GeSi$_2$O$_2$ (C2) | DFT-r2SCAN | energy of formation -1.74 eV/atom
Na2UO4 (Fd-3m) | r2SCANh | calculated band gap 2.39 eV